Simulation summary

Formula, Space group, Functional, Remark, Formation energy [eV per atom]
rhombohedral CaSrNI, R-3m, r2SCAN meta-GGA, -, -1.39
orthorhombic Ga2In3AsP4, Imm2, r2SCAN meta-GGA, -, -0.40
rhombohedral CsLaTe2 (cesium lanthanum telluride), R3m, revTPSS, doubtful: it includes the strain energy of another functional's geometry, -1.53
cubic MnAlTe (manganese aluminum telluride), F-43m, MACE-MPA-0 (machine-learned potential), not the ground state, 0.47
rhombohedral Ti-Zn-Ga compound Ti2ZnGa3, R-3m, r2SCAN+SOC, -, -0.37
tetragonal Hf-W-Ni compound Hf2WNi, P4/mmm, RPA@r2SCAN, -, -0.13
rhombohedral Sr-Ir-Cu-Zn compound SrIrCuZn, R3m, mBEEF, doubtful: it includes the strain energy of another functional's geometry, -0.22
hexagonal YLiO2 (yttrium lithium oxide), P6_3/mmc, MS-PBEl, -, -2.86
orthorhombic Mn2RuSi (manganese ruthenium silicide), Pmmm, optB86b-vdW, doubtful: it includes the strain energy of another functional's geometry, -0.30
cubic Y-Ti-In-Ga compound YTiInGa, F-43m, SOGGA, not the ground state, -0.30
orthorhombic Ta-Ru-Ir-Co compound TaRuIrCo, Pmmm, DFT-LDA, doubtful: it includes the strain energy of another functional's geometry, -0.39
cubic ZnRbF3, -, PET-MAD-S 1.6 (machine-learned potential), -, -2.84
tetragonal HgRb2SiSe4, I-42m, BLYP, -, -0.90
LaPdNiZn, R3m, WC, -, -0.52
hexagonal TaS (tantalum sulfide), P6_3/mmc, SevenNet-0 (machine-learned potential), -, -0.73
Sn4GeSi3, Cm, HSE06 hybrid DFT, -, 0.12
rhombohedral CsInBr2 (cesium indium bromide), R-3m, DFT-LDA, -, -1.46
tetragonal CsAgI2 (cesium silver iodide), P4/nmm, r2SCAN+D4, -, -1.20
monoclinic BaSr3CaO5 (barium strontium calcium oxide), Cm, DFT (PBEsol), -, -2.78
calcium ferrite-type In2SrO4, -, rMS-RPBEl, doubtful: it includes the strain energy of another functional's geometry, -1.80
cubic Nb3CuN (niobium copper nitride), Pm-3m, DFT-LDA, -, -0.52
Ga2AlAs3, P31m, PET-OMat-S (machine-learned potential), -, -0.38
tetragonal ZrAuGe2 (zirconium gold germanide), P4/mmm, PET-OMAD-S (machine-learned potential), -, -0.49
hexagonal Al3CuNiAuY3, P-6, r2SCAN meta-GGA, -, -0.68
monoclinic K2InBr5 (potassium indium bromide), C2, PET-MAD-S 1.6 (machine-learned potential), -, -1.62
Cu2ZnSiSe4, I-42m, PET-OMat-S (machine-learned potential), -, -0.40
cubic Mn-Ir-Co compound MnIrCo4, F-43m, SevenNet-l3i5 (machine-learned potential), -, 0.04
Ta4Pt, C2/m, r2SCAN+SOC, doubtful: it includes the strain energy of another functional's geometry, -0.22
In3GaAl2P2As4, P1, optB88-vdW, doubtful: it includes the strain energy of another functional's geometry, -0.36
orthorhombic Mn-Fe-In-Ga compound MnFeInGa, Pmmm, SevenNet-l3i5 (machine-learned potential), doubtful: it relaxed to a cell whose proportions differ from the given one's by over 8%, 0.11
trigonal Ba-Al-Zn-Ga compound BaAlZn2Ga2, P-3m1, optB88-vdW, doubtful: it includes the strain energy of another functional's geometry, -0.25
cubic Ca-Au-Ga compound Ca2AuGa, Fm-3m, DFT (PBEsol), -, -0.58